- the transition state of the gas-phase protolysis Ta(OH)I4 + H2O → Ta(OH)2I3 + HI, singlet path: ωB97X-D3(BJ) forming H–I bond length 1.73 angstrom, MBO of the forming H–I bond 0.72